Simulation summary

gaseous Cd(NEtMe)2; PBE0-D3(BJ); magnitude of the dipole moment: 0.43 D; HOMO level: -5.48 eV; theoretical H-L gap: 4.96 eV; vibrational zero-point energy: 572.8 kJ/mol; standard entropy S° at 298 K: 492 J/(mol K); harmonic wavenumber of the strongest infrared band: 2935 cm⁻¹
gaseous Bi(NH2), name: amidobismuth; ωB97M-V without VV10//ωB97X-D3(BJ); magnitude of the dipole moment: 1.09 D
gaseous AuBr3, name: gold tribromide; ωB97M-V without VV10//ωB97X-D3(BJ); magnitude of the dipole moment: 0.04 D
gaseous W(OMe)6; PBE0-D3(BJ); magnitude of the dipole moment: 0.23 D; HOMO level: -7.51 eV; theoretical H-L gap: 5.98 eV; vibrational zero-point energy: 663.2 kJ/mol; standard entropy S° at 298 K: 613 J/(mol K); harmonic wavenumber of the strongest infrared band: 555 cm⁻¹
gaseous BMe(AsH3), name: (arsine)(methyl)boron; ωB97M-V without VV10//ωB97X-D3(BJ) (remark: a ground state's spin is unsure); magnitude of the dipole moment: 2.14 D
S–Cs pair (neutral atoms, isolated), lowest electronic state found, positive if the Cs end is positive; scalar-relativistic r2SCAN; permanent dipole moment (PDM) at R = 1.2 Å: 1.01 D; permanent dipole moment (PDM) at R = 1.3 Å: 0.84 D; permanent dipole moment (PDM) at R = 1.4 Å: 1.44 D; permanent dipole moment (PDM) at R = 1.5 Å: 1.98 D; permanent dipole moment (PDM) at R = 1.6 Å: 2.05 D; permanent dipole moment (PDM) at R = 1.8 Å: 1.88 D
B–Cu pair (neutral atoms, isolated), lowest electronic state found, positive if the Cu end is positive; scalar-relativistic r2SCAN; permanent dipole moment (PDM) at R = 0.1 Å: -1.54 D; permanent dipole moment (PDM) at R = 0.125 Å: -1.24 D; permanent dipole moment (PDM) at R = 0.15 Å: -1.00 D; permanent dipole moment (PDM) at R = 0.2 Å: -0.97 D; permanent dipole moment (PDM) at R = 0.25 Å: -1.28 D; permanent dipole moment (PDM) at R = 0.3 Å: -1.66 D
gaseous GeH2Et2, name: diethylgermane; ωB97M-V without VV10//ωB97X-D3(BJ); magnitude of the dipole moment: 0.75 D